First-principles data

1. tetragonal WRuNi2 [P4/mmm, no. 123]: MS-B86bl V/N 12 Å^3/atom